At the DFT (r2SCAN) level, Ir5Ti4Zn (space group P4/mmm, No. 123) shows an energy of formation of -0.85 eV/atom.

At the DFT (r2SCAN) level, NiPo (space group P63/mmc) shows an energy of formation of 0.04 eV/atom.